{"compound": "tetragonal GeMg₂S₄(110) slab", "space_group": "I4̄", "method": "r2SCAN", "surface energy [J/m2]": 0.53}
{"compound": "cubic AlLiSi(211) slab", "space_group": "F4̄3m", "method": "r2SCAN", "remark": "may be polar", "surface energy [J/m2]": 1.19}
{"compound": "tetragonal Nb₃P(100) slab", "space_group": "I4̄", "method": "r2SCAN", "surface energy [J/m2]": 2.40}
{"compound": "tetragonal Al₁₆Pt₃Sc₄(111) slab", "space_group": "P4/mmm", "method": "r2SCAN", "surface energy [J/m2]": 1.38}
{"compound": "monoclinic Cu₂Se₃Si(110) slab", "space_group": "Cc", "method": "r2SCAN", "surface energy [J/m2]": 0.36}
{"compound": "orthorhombic AgGaMg₂Te₄(210) slab", "space_group": "Pmn2₁", "method": "r²SCAN+rVV10", "surface energy [J/m2]": 0.40}
{"compound": "HgCd2S3", "space_group": "Imm2", "system": "(132) surface", "method": "r2SCAN", "surface energy [J/m2]": 0.39}
{"compound": "monoclinic Ni₂Pd₃(151̄) slab", "space_group": "C2/c", "method": "r2SCAN", "surface energy [J/m2]": 1.56}
{"compound": "tetragonal BeNi₄Zn₃(110) slab", "space_group": "P4/mmm", "system": "nonmagnetic calculation", "method": "r2SCAN", "surface energy [J/m2]": 2.03}
{"compound": "Fe2CuGe2", "space_group": "Pmma", "system": "(211) surface", "method": "r2SCAN", "surface energy [J/m2]": 1.51}
{"compound": "cubic Mg₃OSn(110) slab", "space_group": "Pm3̄m", "method": "r2SCAN", "surface energy [J/m2]": 0.83}
{"compound": "R-Nb₂O₅(100) slab", "method": "r2SCAN", "surface energy [J/m2]": 0.82}